Calculated properties

| formula | space group | case | theory | remark | surface energy per unit area [J m⁻²] |
|---|---|---|---|---|---|
| rhombohedral Ni-Al compound NiAl6 (11-20) surface | R-3m | film 7.0 angstroms in thickness | LDA | doubtful: it includes the strain energy of another functional's geometry | 1.31 |